Computed values

Within diffusion Monte Carlo on cohesion (with LDA's fixed nodes), AlAsO4 in Cmmm is found to have a DMC cohesive energy of 5.16 eV per atom.
Within r2SCAN+rVV10, Mg₂BN₂F in R3̄m is found to have a ρ_calc of 2.27 g/cm³, a decomposition energy (negative if stable) of 67 meV/atom and an energy of cohesion of 5.18 eV per atom.
YNbCo in P4/mmm was studied in r²SCAN, where its ρ_calc equals 6.94 g/cm³, its decomposition energy (negative if stable) equals 199 meV/atom, its energy of cohesion equals 4.98 eV per atom and its electronic DOS g(EF) equals 0.96 per eV per atom.
SnPO₃Cl₃ in P1̄ (reaction: cathode_Li) was studied in the RPA on a reaction (on r2SCAN's orbitals, with some energies from r2SCAN) (remark: from its rivals), where its average potential for lithium uptake down to 1.5 V in the random phase approximation equals 2.84 V.
CaMg4Te5 in C2/m was studied in r2SCAN+rVV10, where its volume equals 27 A^3/atom.
Within r2SCAN+rVV10, VSbF₈ in P1̄ is found to have a ρ_calc of 3.95 g/cm³, a decomposition energy (negative if stable) of 16 meV/atom and an energy of cohesion of 4.28 eV per atom.
Within PBEsol+DMFT at 600 K, NiAs-type CrSe in P63/mmc (double counting: following, bands: pbesol, kelvin: 600) is found to have a magnetic-ion contribution to the states at the poorer edge of the DMFT gap (0 if there is no gap or a wide band sets it) of 0.00 %.
Within r2SCAN+rVV10, SrCaMoTe₄ in P2/m is found to have a calculated minimum direct band gap of 0.77 eV.
Cu₂ZrO₄ in P1̄ was studied in r²SCAN, where its formation enthalpy equals -2.0 eV per atom.
Within r2SCAN+rVV10, Hg₃As₄O₁₂Cl₂ in P1̄ is found to have a shear modulus of 26.5 GPa and a Young's modulus E of 66 GPa.
Within PBEsol, a (100)-oriented surface of Fe₅Si₃ in I4/mcm is found to have a surface energy γ of 2.7 J/m2.
Ca₂NiAs₂ in C2/m (without spin polarization) was studied in r²SCAN, where its formation enthalpy equals -1.0 eV per atom.
The (001) surface of AgCuTh2N2Te2 in P-4m2 was studied in r²SCAN (remark: may be polar), where its surface energy γ equals 1.3 J/m2.
Within r2SCAN+U, Li₂CoO₂ in P4₂/nmc is found to have a magnetization M of 0.0 μ_B/atom.
K₂ZnSi in Cmcm was studied in r²SCAN, where its bulk modulus K equals 19 GPa.
Within r2SCAN+rVV10, B₂SF₄ in C2 is found to have a ρ_calc of 2.03 g/cm³, a decomposition energy (negative if stable) of 42 meV/atom and an energy of cohesion of 5.12 eV per atom.
Sr₂CaSi₂O₇ in P4̄2₁m was studied in r²SCAN, where its ρ_calc equals 3.50 g/cm³, its decomposition energy (negative if stable) equals 40 meV/atom and its energy of cohesion equals 6.16 eV per atom.
MgCN₂ in R3̄m was studied in r2SCANh, where its volume equals 11 A^3/atom.
Within r2SCAN+rVV10, Zr₂MoO₇ in P2₁ is found to have a ρ_calc of 4.88 g/cm³, a decomposition energy (negative if stable) of 144 meV/atom and an energy of cohesion of 6.77 eV per atom.
AgInS₂ in Cm was studied in r²SCAN, where its magnetization M equals 0.0 μ_B/atom.
Within r2SCAN+U, MnAlBO₅ in Pnma is found to have a magnetization M of 0.4 μ_B/atom.
Mo₂PdCu in Pmm2 was studied in r²SCAN, where its volume equals 14 A^3/atom.
Zn₂TiTe₄ in P3̄m1 was studied in r2SCAN+rVV10 (remark: the magnetic order is undecided), where its magnetization M equals 0.0 μ_B/atom.
Within r²SCAN, SrCr₄N₄ in I4/m is found to have a magnetization M of 0.0 μ_B/atom.
Within r²SCAN, Ca₂FeRh₄B₄ in Fmmm is found to have a magnetization M of 0.0 μ_B/atom.
half-Heusler MgCuSb was studied in r²SCAN, where its magnetization M equals 0.0 μ_B/atom.
Within r2SCAN+U, Ce₂Cl₅F₂ in Cmmm (remark: the magnetic order is undecided) is found to have a maximum atomic magnetic moment μ_max of 0.52 μ_B, a μ_0M_s of 0.04 T and an energy by which FM order is favored over the best competing order of 0.0 meV per magnetic atom.
Within HSE06, C14H6N6Se in P-1 is found to have a calculated energy gap of 1.1 eV.
Within r2SCAN+rVV10, In₂SnSe in R3m is found to have a shear modulus of 11 GPa and a Young's modulus E of 30 GPa.
MnRhZnAl₂ in I4mm was studied in r²SCAN, where its maximum atomic magnetic moment μ_max equals 3.28 μ_B, its μ_0M_s equals 0.00 T, its abs((N_↑ − N_↓)/(N_↑ + N_↓)) at EF equals 0.00 % and its energy by which FM order is favored over the best competing order equals -35 meV per magnetic atom.
Within r²SCAN, LiAsF6 in R-3 is found to have a ρ_calc of 3.53 g/cm³, a decomposition energy (negative if stable) of -133 meV/atom and an energy of cohesion of 3.80 eV per atom.
Within r2SCAN+rVV10, NaGaSn₇ in R3m is found to have a shear modulus of 27 GPa and a Young's modulus E of 68 GPa.